compound	symmetry	functional	result
TiWO5	C2/m	DFT-r2SCAN	volume 13.0 Å³ per atom
Ti5N6	C2/m	DFT-r2SCAN	mean surface energy of the equilibrium shape 1.26 J/m²; share of the equilibrium shape on its main form of face 54 %; flatness of the equilibrium shape 1.09; elongation of the equilibrium shape 1; sphericity of the equilibrium shape 0.83; formation energy of a 5 nm particle -1.646 eV per atom